1. amorphous In-Zn-O with In:Zn = 1:3, Zn atom (bonded to 4 O; 2.64 Å from the defect) at an O vacancy (charge +2; the missing O was bonded to 2 In and 2 Zn; nearest metals Zn at 1.8 Å, Zn at 2.4 Å, In at 2.6 Å, Zn at 2.6 Å and In at 2.7 Å): HSE06 on r²SCAN geometries (remark: such values missed their lab check; a learned potential made the glass; the sign means little, as η is near 1) ⁶⁷Zn quadrupolar coupling constant C_Q -18.5 MHz
2. YPt₂Si [Pnma], r2SCAN-optimized geometry, lattice parameters a > b > c: r²SCAN + SOC + Boltzmann transport with a constant relaxation time (remark: the same calculation in r2SCAN missed its lab check on Hall coefficients for a constant mean free path) ordinary RH at 295 K (H ∥ a, low-field limit, negative if electron-like) -3.45 ×10⁻¹⁰ m³/C, 295 K ordinary Hall coeff. (low field, B along b, − for electrons, + for holes) -6.12 ×10⁻¹⁰ m³/C, ordinary Hall coefficient R0 in the low-field limit (T = 295 K, H ∥ c, negative for electrons) -4.40 ×10⁻¹⁰ m³/C, ordinary Hall effect (OHE) coefficient averaged over orientations at 295 K (weak field, negative for electrons) -4.66 ×10⁻¹⁰ m³/C
3. gas-phase ion-pair formation e⁻ + InMe(PH3) → InMe⁻ + PH3⁺ + e⁻: B2GP-PLYP-D3(BJ)//ωB97X-D3(BJ) (remark: not checked against measurements) thermochemical onset at 0 K 9.76 eV
4. zircon-type hafnium(IV) silicate, vacancy–H defect pair (V_Hf–Hᵢ), charge -3, C1 symmetry, local vibrational mode: the only one, mainly a stretch of O-H: r2SCAN proportion of the vibrational mode's kinetic energy localised on the hydrogen of the defect 0.94, mode kinetic energy fraction on O at 0.97 Å from the defect's H 0.06, angle of the mode eigenvector to the crystallographic c axis at the defect's hydrogen atom 86 degrees
5. gas-phase fragmentation [GaH₂(PH₃)]⁺ → [GaH₂]⁺ + PH₃: ωB97M-V//ωB97X-D3(BJ) (remark: not checked against measurements) E_diss at 0 K 1.47 eV
6. O atom loss from gaseous MnOBr to form MnBr: ωB97M-V//ωB97X-D3(BJ) (remark: not checked against measurements; spin-contaminated) BDE at 0 K 4.04 eV
7. gas-phase dissociation NHiPr → NiPr + H, parent molecule: isopropylaminyl radical: PBE0-D3(BJ)//ωB97X-D3(BJ) (remark: not checked against measurements) BDE at 0 K 3.55 eV
8. pre-reaction complex for the gas-phase abstraction reaction SiH(CH₃)₃ + O → SiH(CH₂)(CH₃)₂ + OH, triplet state: PW6B95-D3(BJ)//ωB97X-D3(BJ) (remark: not checked against measurements) enthalpy at 298 K with respect to the infinitely separated reactants -9.1 kJ/mol
9. amorphous Ga₂O₃, O atom (neighbours Ga at 1.84 Å (which has 4 O), Ga at 1.86 Å (3 O), Ga at 2.13 Å (5 O); 3.26 Å from the defect) at an O vacancy (charge +1; the missing O was bonded to 2 Ga; nearest metals Ga at 1.8 Å, Ga at 1.9 Å, Ga at 2.6 Å, Ga at 3.6 Å and Ga at 3.6 Å): HSE06 on r²SCAN geometries (remark: not checked against measurements; a learned potential made the glass; the structure isn't a minimum in HSE06; this form is never the stable one in HSE06) A_iso(¹⁷O) -15.5 MHz, ¹⁷O hyperfine principal value (smallest in magnitude) -8.0 MHz, ¹⁷O HFC tensor principal value of intermediate magnitude -8.5 MHz, largest-magnitude ¹⁷O A-tensor principal component -30.1 MHz
10. rutile titanium(IV) oxide, Cu on the Ti site (CuTi), charge 0, spin 3/2, about C1 symmetry, nucleus: O with 2 Ti at 1.88 to 1.93 Å and 1 Cu at 1.99 Å, 1.99 Å from the atom with the most spin, mean of 3 alike: HSE06 (remark: a lower, rearranged state exists) isotropic hyperfine parameter a for ¹⁷O -17.7 MHz, oxygen-17 anisotropic hyperfine constant b, defined by A∥ = a + 2b -8.29 MHz, oxygen-17 quadrupole coupling constant (QCC) -3.86 MHz, ηQ 0.72, atomic spin population (Voronoi partitioning) 0.147 electrons, net s-electron spin within the atom's projector augmented-wave sphere 0.007 electrons
11. Cl at the Σ11 STGB (boundary plane (113), tilt axis [11̄0]) in fcc Cu, segregant areal density 1.18 nm^-2: RPBE (remark: the same calculation in r2SCAN missed its lab check) energy change on moving the solute from its most stable bulk Cu site to the most stable segregation site (negative if bound) -0.42 eV
12. Ti–Sn pair (neutral atoms, isolated), lowest electronic state found, relative to the separated-atom limit: scalar-relativistic MP2 (remark: not checked against measurements) interaction energy ΔE_int at 0.25 Å 11232.0 eV, interaction energy ΔE_int at 0.3 Å 7275.9 eV, interaction energy ΔE_int at 0.35 Å 4901.9 eV, interaction energy ΔE_int at 0.4 Å 3435.7 eV, interaction energy ΔE_int at 0.45 Å 2489.0 eV, interaction energy ΔE_int at 0.5 Å 1855.0 eV
13. molybdenum hemicarbide (Mo₂C) [Pbcn]: RPBE on r²SCAN geometries heat of formation (against diamond) -0.18 eV atom⁻¹
14. interstitial O in a metal/insulator/metal stack of amorphous SiO₂ between Ru(0001) electrodes, with 1.1 more O per nm², 9.4 Å from the electrode's outermost atomic layer at interface 1, in the amorphous SiO₂, 10.5×10¹³ cm⁻²: HSE06 (remark: one site in one model; includes a false magnetism of the electrode) charge state of the defect when the electrode sets the Fermi level -1 e, number of electrons transferred from the defect to the electrode (Bader) -0.59, d_min of the O atom (bond to Si) 1.58 Å, Bader charge of the O atom -1.65 e
15. P substituting for Co at the coincidence interface of Si-terminated CoSi2(111) with Ti(0001), substituting on the most open Co site, one solute atom per 0.86 nm², matched at 7:12 surface cells, rotated by 10.9°, Ti strained by -2.2% and -2.2%: r2SCAN (remark: not checked against measurements; an idealized interface, with no sites tried inside the Ti; the partner has distorted; the host has moments that may be an artifact; the interface was relaxed in a higher electronic state) ΔE_seg from a substitutional site in bulk CoSi₂ (negative = attractive) 0.05 eV
16. (010)-oriented monoclinic ZrO₂ between two (001)-oriented TiN electrodes with O added at an areal density of 5.5 nm⁻², O atom (bonded to 3 Zr at 2.08 to 2.24 Å and 1 La at 2.34 Å; bonded to the added La; 4.6 Å into the monoclinic ZrO2(010) from the electrode's outer plane) at La on Zr's site (2.8 Å into the monoclinic ZrO2(010) from the electrode's outer plane) in a stack: PBEsol ΔSCF on r²SCAN geometries (remark: atoms' shifts narrowly missed their lab check; one small model of the interface; includes a wider rearrangement of the stack; the shift's zero is unsure by a few tenths of an eV) O 1s binding energy shift referenced to the average in defect-free monoclinic ZrO₂(010) at 3–5.5 Å from the metal 0.03 eV, initial-state contribution to the O 1s core-level shift relative to the average line 3 to 5.5 Å from the metal in defect-free monoclinic ZrO₂(010) -0.06 eV, O 1s final-state shift relative to the mean line of defect-free monoclinic ZrO₂(010) between 3 and 5.5 Å from the metal 0.09 eV
17. gas-phase dissociative electron attachment e⁻ + SiHMe2Cl → SiHMe2⁻ + Cl: r²SCAN-D4//ωB97X-D3(BJ) (remark: not checked against measurements) thermochemical onset at 0 K 4.06 eV
18. Ti-doped polar orthorhombic Hf₀.₅Zr₀.₅O₂ (Pca2₁) with Ti on 25% of cation sites, fully relaxed, one Hf₁₂Zr₁₂Ti₈O₆₄ SQS, uniform switching through the tetragonal P4_2/nmc structure: PBEsol (remark: not checked against measurements; the tetragonal structure is no minimum here, so the path may pass by others) ferroelectric switching barrier 40.0 meV per formula unit, energy of the switched state relative to the initial state, with the dopant sites unchanged -7.9 meV per formula unit, spontaneous polarization Ps (half the switched charge along c) 48.7 μC/cm2
19. Hf₀.₅Zr₀.₅O₂ (polar orthorhombic, No. 29) doped with In and Nb on 12.5% and 12.5% of the cation sites respectively, cell and ions relaxed to zero stress, single Hf₁₂Zr₁₂In₄Nb₄O₆₄ SQS cell: HSE06 (remark: not checked against measurements) a-axis lattice parameter 5.276 Å, lattice constant b 5.028 Å, unit-cell dimension along the c axis 5.073 Å
20. gas-phase ion-pair formation e⁻ + BMe2Et → BMeEt⁺ + CH3⁻ + e⁻: r²SCAN-D4//ωB97X-D3(BJ) (remark: not checked against measurements) thermochemical onset at 0 K 10.23 eV
21. aqueous species FeCl₆³⁻, octahedrally coordinated, sextet spin state: ωB97M-V/SMD//B3LYP-D4 with no outer waters energy of the highest occupied molecular orbital -8.646 eV, E_LUMO (possibly a diffuse state) -0.406 eV, continuum solvation energy -1484.9 kJ/mol, dipole moment relative to the centre of mass 0.01 D
22. F⁺ elimination from HfF₃(NH₃)⁺ in vacuum to yield HfF₂(NH₃): ωB97M-V//ωB97X-D3(BJ) (remark: not checked against measurements; the spin-orbit correction may lower a closed shell slightly too much) E_diss at 0 K 18.25 eV
23. the gas-phase reaction SnH3(OH) → SnH3 + OH: PBE0-D3(BJ) R(Sn-O_LG) in the reactant, LG = leaving group 1.974 Å, summed Wiberg-Mayer bond order to the departing ligand 0.75, inverse compliance constant of the breaking bond 318 N/m, Q_Bader(L), L = leaving ligand, reactant geometry -0.65 e, unrelaxed electronic dissociation energy 379 kJ/mol
24. pristine Pt(111), reaction [C4H9S]* + MoO2Cl2 → Cl* + [C4H9S]MoO2Cl at a full inhibitor layer of butanethiol (bound by BuSH → C4H9S* + ½ H2; 5.4 per nm²), 1.67 nm² supercell, gas pressure 10 Pa: transition-state theory on optB88-vdW//r²SCAN+rVV10 (remark: not checked against measurements; from a constrained structure, not a true saddle; the top may be a constrained point on the way into the layer; with estimated vibrations) Arrhenius activation energy Ea with the adsorbed state as initial state, T = 400 °C 2.07 eV, common logarithm of the forward reaction rate coefficient (per second, from the adsorbed state) at 400 °C -3.3, log10 of the reactive uptake coefficient at 400 °C -15.6
25. amorphous HfO₂ with 6.7 OH/nm², reaction Hf(NMe2)4 → HfC8H24N4(H)* (in which the surface's O-H bond parts, with what it took from the surface in brackets; Hf(NMe2)4 = tetrakis(dimethylamido)hafnium) at a full inhibitor layer of pyrrole (bound by pyrrole + OH* → C4H4N* + H2O; 3.3 per nm²), 1.19 nm² supercell, gas pressure 10 Pa: transition-state theory on optB88-vdW//r²SCAN+rVV10 (remark: not checked against measurements; from a constrained structure, not a true saddle; one patch of a glass that a learned potential made; the top may be a constrained point on the way into the layer; with estimated vibrations) Arrhenius activation energy Ea with the adsorbed state as initial state, T = 250 °C 0.44 eV, common logarithm of the forward reaction rate coefficient (per second, from the adsorbed state) at 250 °C 3.4, common logarithm of the rate coefficient for the reverse process (per second) at 250 °C 3.1, log10 of the site-normalised forward rate (s⁻¹) at 250 °C, reverse step neglected -0.6
26. gas-phase ligand-exchange TS for SiCl₄ + Zn(C₂H₅)₂ → SiCl₃CH₂CH₃ + Zn(C₂H₅)Cl, singlet pathway: ωB97X-D3(BJ) d(Zn–Cl) of the forming bond 2.64 Å, Mayer bond order of the incipient Zn···Cl bond 0.21
27. amorphous SiO₂ with 4.1 OH groups/nm², Br atom (bonded to Hf; accepting an H bond from O; one of 4 alike) of intact adsorbed HfBr4, surface coverage 0.69 nm⁻²: PBEsol ΔSCF on r²SCAN+rVV10 geometries (remark: not checked against measurements; one small patch, and a learned potential made the glass; the surface is metastable, as it has a lower form) Br 3d5/2 binding energy shift relative to Br bonded to Hf in gas-phase HfBr₄ -1.73 eV
28. gallium monophosphide (GaP), H on the P site (HP), off-centre H configuration with q = +2, phonon–electron scattering omitted: HSE06 (partly with r²SCAN force constants) + T-matrix and Boltzmann transport (remark: the same calculation in r2SCAN missed its lab check on dopants that give free carriers; the defect's scattering is probably a little low; rough, as it's largely extrapolated to long waves; rough, as an atom is too loosely held to be harmonic) phonon heat conductivity for 1 × 10²¹ defects per cubic centimeter at 300 K 8.76 W m-1 K-1
29. an O vacancy with added N near the interface of amorphous SiO2 on amorphous InGaZnO4, 6.4 Å into the amorphous InGaZnO4 from interface 1: r2SCAN (remark: one site in one model; a nearby site is lower; a lower state of another sort isn't counted; a lower structure may be missing; not checked against measurements) detachment energy of nitrogen as a free atom, with the charge state staying at +2 3.16 eV, binding energy of N relative to a free N atom (positive if bound), Fermi level at the CBM of amorphous InGaZnO₄ 4.27 eV
30. platinum dialuminide (PtAl₂) [Fm3̄m], off-center substitutional C at the Al site: PBEsol + defect scattering theory (remark: not checked against measurements) dρ_0/dc (c → 0) 8.24 μΩ cm per at.%
31. initial complex formed between Mo(CO)₅ and HI in the gas phase before the oxidative-addition step that yields MoHI(CO)₅, spin multiplicity 1: PW6B95-D3(BJ)//ωB97X-D3(BJ) (remark: not checked against measurements) enthalpy at 298 K with respect to the infinitely separated reactants -71.2 kJ/mol
32. gaseous SiCl(NCO), name: chloro(isocyanato)silicon: ωB97X-D3(BJ) Hirshfeld charge on Si 0.33 e, Hirshfeld charge on Cl -0.14 e, Hirshfeld charge on the isocyanato ligand -0.19 e